DFT results

compound & space group & theory & remark & average sound velocity v_m [km s⁻¹] & maximum speed of sound in any direction [km s⁻¹] & minimum sound velocity over all directions [km s⁻¹] & characteristic acoustic impedance of the polycrystalline material [MRayl] & Cahill's glass limit of the phonon thermal conductivity at 300 K [W/m-K] \\
\hline
Nb₆AgBi & Cmcm & r2SCAN & metallic, and in good metals electrons carry most of the heat & 1.79 & 4.65 & 1.03 & 35.9 & 0.52 \\
Li3Hf9Ni3Pd5PtAl3Sn6 & Cm & r2SCAN & - & 2.99 & 4.96 & 2.36 & 48.4 & 0.75 \\